Calculated properties

| Compound | Space group | Method | Depth of the in-gap state of the self-trapped hole [eV] | Hole self-trapping energy [eV] |
|---|---|---|---|---|
| CsBe4(BO3)3 | Pnma | r2SCAN | 2.54 | 1.10 |
| Hf3TiO8 | I-42m | r2SCAN | 1.71 | 0.514 |
| scheelite SrWO4 | I41/a | r2SCAN+rVV10 | 1.69 | 0.518 |
| barium arsenate | R-3m | r2SCAN+rVV10 | 2.69 | 0.961 |
| Ag3CuCl4 | Pmn21 | r2SCAN | 0.58 | 0.22 |
| calcium peroxide | Pa-3 | r2SCAN | 2.71 | 1.174 |
| Sr2Hf7O16 | R-3 | r2SCAN | 1.81 | 0.62 |
| wolframite-type MgWO4 | P2/c | r2SCAN | 1.91 | 0.711 |